First-principles data

Crystal	Symmetry	System	Functional	Remark	Result
Cd4ZnS4Te	I-4m2	Se at the S position (SeS) (next to 4 Cd), 1/12 substitution	SevenNet-l3i5 (machine-learned potential)	-	energy of substitution 0.05 eV
Zr4FeCo	I422	neutral Co-on-Fe antisite, 24-atom cell	HSE	-	density of states N(E) averaged over approximately EF ± 0.4 eV 0.681 states/eV per atom
Pb4Cd3S7	Cm	neutral Cd vacancy (site 3 of 3), 42-atom cell, from the pure elements	r²SCAN	-	E_f 2.62 eV
LiAgSO4	I-4	(100) slab, 5.1-Å-thick slab	HSE	-	ionization potential 7.83 eV
Nb2WMo3	Cmmm	(010) slab, 6.7-Å-thick slab	r²SCAN	-	density of states N(E) averaged over approximately EF ± 0.2 eV 1.006 states/eV per atom
Ba6Pt2Au	P-31m	Y at the Ba position (YBa), 1/18 substitution	r2SCAN+SOC	-	density of states N(E) averaged over approximately EF ± 0.4 eV 0.701 states/eV per atom
InAsO4	I41/amd	-	r²SCAN	-	a-axis lattice constant 6.847 Å; c 6.227 Å
RuRhPt2Al4	P4mm	neutral Al vacancy defect (VAl) (next to 6 Al, 4 Pt and 4 Ru), 32-site supercell	GGA-PBEsol	-	density of states N(E) averaged over approximately EF ± 0.4 eV 0.361 states/eV per atom
Heusler ScPd2Ga	-	-	HSE	-	density of states N(E) averaged over approximately EF ± 0.4 eV 0.394 states/eV per atom
Rb2PdSe2	Immm	Ba at the Rb position (BaRb), 1/16 substitution	HSE	-	calculated maximum bandgap in the neighbourhood of the Fermi energy 1.570 eV; calculated energy separation between the highest filled and lowest empty states 0.000 eV
211 MAX phase Ta2AlC	-	Li at the Ta position (LiTa), 1/16 substitution	MS0	doubtful: it includes the strain energy of another functional's geometry	energy of substitution 1.28 eV
Y6InTe5	C2/m	neutral Te vacancy (site 1 of 3), 36-atom cell, from the pure elements	GGA-PBEsol	-	E_f 3.67 eV
Cu2ZnO4	R3m	neutral Cu vacancy defect (VCu) (6-fold site), 28-atom host supercell, chemical potentials taken from the elemental phases	r²SCAN	-	E_f 4.43 eV
UCoAs2	P4/nmm	-	GGA-PBEsol	doubtful	density of states N(E) averaged over approximately EF ± 0.4 eV 1.585 states/eV per atom
Co6Pd2Ni	C2/m	-	EAM (force field)	-	bulk modulus 171 GPa
Hf4NbZn5	P4/mmm	(101) slab, 9.8-Å-thick slab	HSE	-	electron work function 4.00 eV
KNaMoO2F4	P4/nmm	(100) slab, 12.0-Å-thick slab	PET-OMat-S (machine-learned potential)	doubtful: the cells may differ in a second way, such as a distortion that only some of them made, so their differences needn't come from the stated change	γ_surf 0.19 J/m2
La5NS4	C2/m	Zr substituting for La (site 2 of 3), 1 in 15	r²SCAN	-	energy of substitution 1.08 eV
ScPdIn2	C2/m	-	HISS	-	density of states N(E) averaged over approximately EF ± 0.4 eV 0.447 states/eV per atom
Y3Fe2B2N3	I4/mmm	(100) slab, 3.4-Å-thick slab	optB86b-vdW+SOC	-	magnetic moment per atom 0.39 μB per atom
W2Fe3Si	P6_3/mmc	(10-10) slab, 4.1-Å-thick slab	HSE	doubtful	electron work function 4.56 eV
CsGaP	Immm	(100) slab, 7.7-Å-thick slab	HSE	-	calculated smallest valence-to-conduction band gap at the same k-point 1.264 eV
Pb2GeTeSe2	C2/m	-	OFR2	-	calculated band gap 0.25 eV
BaPt4Al4	-	slab model of the (101) surface, approximately 8 Å thick, indexed in the ordered unit cell, with Ga on the outermost Al sites	BEEF-vdW	-	calculated band gap 0.00 eV